First-principles data

Calculations on ZnGeN2 (zinc germanium nitride) (space group R3m, #160) with PET-OMat-S (machine-learned potential) (remark: doubtful: it includes the strain energy of another functional's geometry) yield a formation energy from the elements of -0.06 eV per atom.

Calculations on Pd2NbTi3 (space group P4/mmm, #123) with optB86b-vdW (remark: doubtful: it includes the strain energy of another functional's geometry) yield a formation energy from the elements of -0.37 eV per atom.

With optB88-vdW, we obtain for Ag2BaP2 (space group I4/mmm, #139) a theoretical VBM–CBM gap of 0.00 eV.

With PET-OMat-S (machine-learned potential), we obtain for TiMo7 (space group P4/mmm) (-3% biaxial strain in the (001) plane) (remark: without LO-TO splitting) an ω_max(Γ) of 307 cm^-1.

With optB88-vdW, we obtain for InCoMn2 (space group F-43m, #216) (remark: not the ground state) an average volume per atom of 14.6 Å³ per atom.

With DFT-PBEsol, we obtain for PdSrP (space group P-6m2, #187) a Debye temperature derived from elastic moduli of 295.7 K.

Calculations on ordered Sn0.0625Ge0.75Si0.1875 (space group P3m1, #156) (+3% biaxial strain in (0001), no Poisson relaxation) with DFT-PBEsol yield a lowest Γ-point phonon frequency excluding acoustic modes (imaginary reported as negative) of 31.50 cm^-1.

Calculations on SnInCu (space group P21/m, #11) with optB86b-vdW yield a density of states N(E) averaged over approximately E_F ± 0.2 eV of 0.310 states/eV per atom.